1. InGaZnO4 (amorphous, low density, 5.53 g/cm³), In atom (bonded to 6 O at 2.05 to 2.34 Å), defect-free, quenched sample 5: HSE06 on r²SCAN geometries (remark: such values missed their lab check, which had only other elements; a learned potential made the glass) ¹¹⁵In C_Q 147 MHz
2. a-In–Ga–Zn–O with cation ratio In:Ga:Zn = 1:1:2, In atom (bonded to 6 O; 3.46 Å from the defect) at interstitial H (charge -1; as H on metal; nearest metals Zn at 1.7 Å, In at 1.9 Å, Zn at 2.7 Å, Ga at 2.9 Å and Zn at 3.4 Å): HSE06 on r²SCAN geometries (remark: such values missed their lab check, which had only other elements; a learned potential made the glass; usually not the lowest form at this charge; includes a lasting rearrangement of the glass) ¹¹⁵In C_Q 253 MHz
3. non-crystalline In2O3, In atom (bonded to 4 O; to 5 O without the defect; 2.53 Å from the defect) at an O vacancy (charge +2; the missing O was bonded to 4 In; nearest metals In at 2.5 Å, In at 2.6 Å, In at 2.6 Å, In at 2.8 Å and In at 3.3 Å): HSE06 on r²SCAN geometries (remark: such values missed their lab check, which had only other elements; a learned potential made the glass; the sign means little, as η is near 1) ¹¹⁵In C_Q 253 MHz
4. a-In–Ga–Zn–O with cation ratio In:Ga:Zn = 10:1:1, In atom (bonded to 5 O at 2.02 to 2.37 Å), defect-free, quenched sample 3: r²SCAN with semicore states (remark: such values missed their lab check, which had only other elements; a learned potential made the glass) ¹¹⁵In C_Q -361 MHz
5. a-In–Ga–Zn–O with cation ratio In:Ga:Zn = 3:1:2, In atom (with a share of the trapped electrons; neighbours O at 2.14, 2.18 and 2.28 Å; nearest metal Zn at 2.88 Å; 1.65 Å from the defect) at an O vacancy (charge 0; the missing O was bonded to 1 In and 3 Zn; nearest metals In at 1.7 Å, Zn at 2.0 Å, Zn at 2.3 Å, Zn at 2.5 Å and Zn at 3.4 Å): r2SCAN meta-GGA (remark: such values missed their lab check, which had only other elements; a learned potential made the glass; it may ionize in a larger cell) ¹¹⁵In C_Q 302 MHz, EFG asymmetry parameter η 0.57